Calculated properties

Task: estimate the GGA-PBEsol result for the cesium cadmium chloride CsCdCl3 (space group R3m) (with the lattice vectors of CsGeCl3).
Answer: shear modulus (Hill average) 14.23 GPa, Young's modulus (Hill average) 36.67 GPa, elastic constant C11 47.30 GPa, elastic constant C12 18.97 GPa and elastic constant C13 20.47 GPa

Task: estimate the PW91 result for the magnesium tin nitride MgSnN2 (space group R3m).
Answer: shear modulus (Hill average) 49.83 GPa, Young's modulus (Hill average) 129.6 GPa, elastic constant C11 195.2 GPa, elastic constant C12 78.19 GPa, elastic constant C13 51.63 GPa and elastic constant C33 219.4 GPa

Q: What does PET-OMAD-S (machine-learned potential) give for MoTi (space group Pm-3m) (on the lattice of NbTi)?
A: The shear modulus (Hill average) is 12.15 GPa, the Young's modulus (Hill average) is 35.25 GPa, the elastic constant C11 is 159.9 GPa, the elastic constant C12 is 97.24 GPa, the elastic constant C44 is 5.64 GPa and the Poisson's ratio (Hill average) is 0.450.

Q: What does MACE-MPA-0 (machine-learned potential) give for the zinc gallium aluminum oxide Zn2GaAl3O8 (space group Cm)?
A: The shear modulus (Hill average) is 67.53 GPa, the Young's modulus (Hill average) is 180.2 GPa, the Poisson's ratio (Hill average) is 0.334, the longitudinal speed of sound in a polycrystal is 7.612 km/s, the transverse speed of sound in a polycrystal is 3.798 km/s and the elastic Debye temperature is 581.7 K.

Q: What does PET-OMat-S (machine-learned potential) give for the ruthenium molybdenum nitride RuMo5N6 (space group P-3m1)?
A: The shear modulus (Hill average) is 179.2 GPa, the Young's modulus (Hill average) is 454.8 GPa, the elastic constant C11 is 473.8 GPa, the elastic constant C12 is 211.5 GPa, the elastic constant C13 is 234.9 GPa and the elastic constant C33 is 699.8 GPa.

Q: What does PET-OMat-S (machine-learned potential) give for CoNi4Cu5 (space group P-6m2)?
A: The shear modulus (Hill average) is 71.11 GPa, the Young's modulus (Hill average) is 188.0 GPa, the elastic constant C11 is 296.0 GPa, the elastic constant C12 is 144.5 GPa, the elastic constant C13 is 96.33 GPa and the elastic constant C33 is 320.2 GPa.

Q: What does PET-OMat-S (machine-learned potential) give for GdLaPt4 (space group F-43m)?
A: The shear modulus (Hill average) is 54.07 GPa, the Young's modulus (Hill average) is 144.3 GPa, the elastic constant C11 is 201.2 GPa, the elastic constant C12 is 117.0 GPa and the elastic constant C44 is 63.90 GPa.

Task: estimate the PET-MAD-S 1.6 (machine-learned potential) result for BaPd2PGe (space group P4mm).
Answer: shear modulus (Hill average) 39.81 GPa, Young's modulus (Hill average) 100.8 GPa, elastic constant C11 145.7 GPa, elastic constant C12 44.66 GPa, elastic constant C13 51.52 GPa and elastic constant C33 82.20 GPa